First-principles data

| Crystal | Space group | Theory | Magnetic moment [μB per atom] |
|---|---|---|---|
| BiRhRuO6 | Pmn21, No. 31 | r²SCAN+rVV10 | 0.11 |
| MoSe | Pnma, No. 62 | r²SCAN+rVV10 | 0.00 |